We ran DFT-r2SCAN on an O atom (bonded to 1 Ga and 3 Zn; to 1 Ga and 2 Zn without the defect; 2.69 Å from the defect) at interstitial H (charge -1; as H on metal; nearest metals Zn at 1.9 Å, In at 1.9 Å, Zn at 2.2 Å, Zn at 2.5 Å and Zn at 3.2 Å) in non-crystalline In–Ga–Zn oxide with [In]:[Ga]:[Zn] = 1:1:4 (remark: not checked against measurements; a learned potential made the glass; usually not the lowest form at this charge; includes a lasting rearrangement of the glass; without the cell's charged background, about 0.2 eV higher per unit of positive charge; with the core hole its sign may differ) and found that its initial-state O 1s binding-energy shift (relative to its element's mean in the defect-free film) is -0.29 eV and its initial-state O 1s binding-energy shift (relative to the same atom without the defect) is -0.01 eV.
We ran r²SCAN+rVV10//rev-vdW-DF2 on AlH2(MeCp) adsorbed on Al-terminated D023-ZrAl3(110) (remark: the same calculation in rev-vdW-DF2 missed its lab check on binding energies) and found that its harmonic free energy of adsorption at 10 Pa (200 °C) is -1.30 eV, its harmonic free energy of adsorption at 10 Pa (300 °C) is -1.00 eV and its harmonic free energy of adsorption at 10 Pa (400 °C) is -0.71 eV.
When the gas-phase dissociation ScEt2(OH) → ScEt(OH) + C2H5 is calculated with ωB97M-V//ωB97X-D3(BJ) (remark: not checked against measurements), the bond dissociation energy at 0 K is 2.84 eV.
We ran binary-encounter-Bethe (BEB) theory on G0W0 levels//ωB97X-D3(BJ) on gaseous GeMe3(NC4H8) (name: trimethyl(pyrrolidino)germane) (remark: not checked against measurements) and found that its total electron-impact ionization cross section at 70 eV is 27.2 Å², its total electron-impact ionization cross section at 100 eV is 26.2 Å², its total electron-impact ionization cross section at 200 eV is 20.4 Å², its total electron-impact ionization cross section at 500 eV is 11.8 Å² and its total electron-impact ionization cross section at 1000 eV is 7.08 Å².
When the (O_{F} + O_{F}) complex in calcium fluoride (CaF2) (space group Fm-3m, no. 225) (charge 0, D2h symmetry) is calculated with RPBE at r²SCAN's lattice, the bond length O-O (at the defect) is 1.540 Å.
When a Zn atom (bonded to 4 O; to 5 O without the defect; 3.03 Å from the defect) at interstitial H (charge -1; as a hydroxyl; nearest metals In at 2.3 Å, Ga at 2.5 Å, Ga at 2.6 Å, Ga at 2.7 Å and Zn at 3.0 Å) in non-crystalline In–Ga–Zn oxide with [In]:[Ga]:[Zn] = 2:3:1 is calculated with HSE06 on r²SCAN geometries (remark: such values missed their lab check; a learned potential made the glass; metals trap two of the electrons, and in HSE06 such forms are almost never as stable as charge +1; includes a lasting rearrangement of the glass), the quadrupole coupling C_Q of ⁶⁷Zn is 25.7 MHz.
When a Ga atom (bonded to 5 O; 3.51 Å from the defect) at an O vacancy with one H 3.5 Å away (charge -1; as H on metal; the missing O was bonded to 1 In and 3 Zn; the metals nearest to the vacant site are In at 1.6 Å, In at 1.8 Å, Zn at 2.0 Å, Zn at 3.6 Å and In at 3.9 Å) in a-InGaZnO4 model prepared by cooling at 270 K/ps is calculated with LAK on r²SCAN geometries (remark: such values missed their lab check; a learned potential made the glass; metals trap two of the electrons, and in HSE06 such forms are almost never as stable as charge +1; includes a lasting rearrangement of the glass), the quadrupole coupling C_Q of ⁷¹Ga is -17.5 MHz.
We ran r²SCAN with a full core hole on an O atom (neighbours Zn at 1.92 Å (which has 4 O), Zn at 2.01 Å (4 O), Zn at 2.03 Å (4 O), Zn at 2.18 Å (5 O)) in amorphous indium zinc oxide with an atomic In:Zn ratio of 1:5 (defect-free, quenched sample 5, 1 eV broadening, energy scale calibrated to ZnO's measured peak) (remark: such values missed their lab check; a learned potential made the glass) and found that its onset of the O K-edge absorption (where the cross-section reaches 0.25 Mb) is 531.53 eV, its centroid of the O K-edge absorption (over 528 to 548 eV) is 538.55 eV, its peak energy of the O K-edge absorption (1st of 4 peaks) is 535.0 eV, its peak energy of the O K-edge absorption (2nd of 4 peaks) is 537.5 eV, its peak energy of the O K-edge absorption (3rd of 4 peaks) is 542.4 eV and its peak energy of the O K-edge absorption (4th of 4 peaks) is 545.5 eV.
We ran PBEsol on r²SCAN geometries on interstitially incorporated Si in amorphous Cu50Zr50 (relaxed from the largest voids, mean over sites) (remark: the same calculation in r2SCAN missed its lab check; a learned potential made the glass; single hops understate the barrier to diffusion) and found that its barrier of the easiest single hop is 0.86 eV.
When a Zn atom (neighbours O at 1.96, 1.96 and 1.97 Å; H at 1.62 Å; nearest metal Ga at 2.91 Å; 1.62 Å from the defect) at an O vacancy holding two H (charge 0; as two H on metals; the missing O was bonded to 1 In and 2 Zn; nearest metals Zn at 2.0 Å, In at 2.0 Å, Zn at 2.3 Å, In at 3.2 Å and Ga at 3.5 Å) in amorphous In-Ga-Zn oxide (In:Ga:Zn = 3:1:2) is calculated with r²SCAN ΔSCF (remark: not checked against measurements; a learned potential made the glass), the core-level Zn 2p binding-energy shift (relative to its element's mean in the defect-free film) is -0.03 eV.
We ran HISS on an O vacancy with added 2 H near the interface of SiO2 on relaxed Si0.25Ge0.75(001) (0.0 Å into the amorphous SiO2 from interface 1) (remark: one site in one model; not checked against measurements) and found that its binding energy (positive if bound) relative to 2 free H atoms (charge 0 before and after) is 4.65 eV, its binding energy (positive if bound) relative to 2 free H atoms (Fermi level at the VBM of Si0.25Ge0.75) is 4.65 eV, its binding energy (positive if bound) relative to 2 free H atoms (Fermi level at mid-gap of Si0.25Ge0.75) is 4.65 eV and its binding energy (positive if bound) relative to 2 free H atoms (Fermi level at the CBM of Si0.25Ge0.75) is 4.65 eV.
When a Zn atom (bonded to 4 O; 2.46 Å from the defect) at an O vacancy (charge 0; the missing O was bonded to 1 Ga and 3 Zn; nearest metals Zn at 1.4 Å, Ga at 1.7 Å, Zn at 2.5 Å, Zn at 2.7 Å and Zn at 2.8 Å) in amorphous gallium zinc oxide with an atomic Ga:Zn ratio of 1:2 is calculated with DFT-r2SCAN (remark: such values missed their lab check; a learned potential made the glass), the quadrupole coupling C_Q of ⁶⁷Zn is 38.8 MHz and the field-gradient asymmetry η is 0.70.
When interstitial C in TaB2 (space group P6/mmm) (another low site, C next to 2 B, 1.03 Å from the nearest ideal B site) is calculated with DFT-r2SCAN (remark: the real crystal is probably full of vacancies, unlike this ideal one), the vibrational energy ħω of C in the fixed host (lowest of three modes) is 93 meV, the vibrational energy ħω of C in the fixed host (middle of three modes) is 101 meV and the vibrational energy ħω of C in the fixed host (highest of three modes) is 118 meV.
When GaN(10-10), with one OH on each top Ga and one H on each top N, after replacing 1.0 OH per nm² by F (0.99 nm² cell) is calculated with rev-vdW-DF2//r²SCAN+rVV10, the shift of the vacuum level from the unmodified surface (against the potential deep in the slab) is 0.22 eV.
When the reactant complex of the gas-phase ligand exchange Cu(dmap)2 + BCl3 → Cu(dmap)Cl + BCl2OCH(CH2N(CH3)2)(CH3) (doublet; dmap: 1-dimethylamino-2-propoxide) is calculated with ωB97X-D3(BJ), the entropy at 298 K and 1 bar relative to the separated reactants is -197.9 J/(mol K), the total Hirshfeld charge on the first reactant's atoms is 0.40 e and the net spin population on the first reactant's atoms is 1.00.
We ran DFT-r2SCAN on VN (space group Fm-3m) (in tension along [111], other stresses relaxed) (remark: in r2SCAN the structure is unstable, or nearly so, even before it's strained) and found that its distance between the V-N neighbours that the load stretches most (at 57.5% tensile strain) is 2.397 Å.